Calculated properties

formula & space group & theory & result \\
\hline
Au3Bi4Pd & Pmm2, #25 & DFT (r2SCAN) & R(450 nm) 62 %; R(550 nm) 68 %; R(633 nm) 71 %; R(650 nm) 71 % \\
Ca2LaCu9 & R-3m & DFT (r2SCAN) & G 29.5 GPa; Young's modulus 79.5 GPa; Poisson's ratio 0.35; D_calc 6.74 g/cm³; hydrostatic bulk modulus 85.6 GPa; universal anisotropy index (5G_V/GR + KV/KR − 6) 0.31 \\
Hf3Ni7 & P-1, #2 & DFT (r2SCAN) & mean Hf Bader volume 12.8 Å3; mean Ni Bader volume 13.5 Å3 \\
Y7Bi4 & C2/m & r2SCAN+rVV10 & N(EF) with SOC 0.65 per eV per atom \\
Hf3Nb8Zr & R3m, #160 & DFT (r2SCAN) & magnetisation μ0M 0.066 T; spin polarisation P(EF) -13 % \\
Pd15Sc4Sn & P4/mmm, #123 & DFT (r2SCAN) & electronic DOS at the Fermi energy 0.48 per eV per atom \\
Co9TiV2 & P4/mmm, #123 & DFT (r2SCAN) & Vzz(Ti) 0.05 ×10²¹ V/m²; EFG asymmetry (Ti) 0.00; magnitude of e²qQ/h at the Ti site 0.277 MHz; highest-frequency Ti NQR line 0.059 MHz; Vzz(V) 0.05 ×10²¹ V/m²; EFG asymmetry (V) 0.00 \\
Rh4RuTa5 & P4/mmm, #123 & DFT (r2SCAN) & ρλ along the worst axis 10.7 ×10⁻¹⁶ Ω m² \\
CoCu2Se4 & C2/m, #12 & DFT (r2SCAN) & absorptive part of the interband relative permittivity at 0.5 eV 48; absorptive part of the interband relative permittivity at 0.75 eV 61; absorptive part of the interband relative permittivity at 1 eV 50; absorptive part of the interband relative permittivity at 1.25 eV 39; absorptive part of the interband relative permittivity at 1.5 eV 29; absorptive part of the interband relative permittivity at 2 eV 19 \\
CaCo2La & Amm2, #38 & DFT (r2SCAN) & avg. Bader charge (Ca) 1.27 e; avg. Bader charge (La) 1.12 e; avg. Bader charge (Co) -1.19 e \\
NbSbSc & I4/mmm, #139 & DFT (r2SCAN) & real part of the dielectric function at 633 nm -2.5; imaginary permittivity ε″ at 633 nm 21 \\
Mg6PtBi2 & P-62m & DFT (r2SCAN) & average interband ε₂ between 800 and 2500 nm 16 \\